Q: What does HISS give for near-interface V_O in a HfO₂/SiO₂/Si(110) heterostructure (in a-HfO₂, 2.9 Å from interface 2, the first SiO₂–HfO₂ interface, 4-fold Hf-coordinated site) (remark: one site in one model; one charge is only metastable; the glass itself may hold the carrier; a nearby site is lower; a lower state of another sort isn't counted; the same calculation in HSE06 missed its lab check)?
A: The transition level above valence band of Si (+1/0) is 1.45 eV.